DFT results

## Zn2SSe (#160)
GGA-PBEsol results
cell length a: 3.887 Å
lattice constant c: 19.07 Å
ρ_calc: 4.828 g/cm3
average nearest-neighbor distance ⟨dNN⟩: 2.350 Å

## V6Mo2FeO18 (C2)
r²SCAN results
maximum site-projected spin moment: 3.540 μB

## Ca2ZnO2Cl2 (#139)
GGA-PBEsol results
directionally averaged hole effective mass (harmonic mean): 0.704 mₑ

## Al8O8TeSe3 (#12)
GGA-PBEsol results
minimum first-shell distance around O: 1.911 Å
maximum first-shell O–neighbour separation r_max: 1.938 Å